{"compound": "In5Pd6Zr", "space_group": "Immm, orthorhombic", "method": "r2SCAN", "D(E_F) [per eV per atom]": 0.34}
{"compound": "InAg2Sr5", "space_group": "I4/mcm, tetragonal", "method": "r2SCAN", "D(E_F) [per eV per atom]": 0.63}